r²SCAN+rVV10 predicts that NbPSe3 in R-3 has a calculated density of 5.42 g/cm3, an energy relative to competing phases of 255 meV per atom and an E_coh per atom of 4.07 eV per atom.

DFT (PBE) gives intermetallic Cs4TlIn2 in I4/m, No. 87 (nonmagnetic calculation) a calculated band gap of 0.0 eV.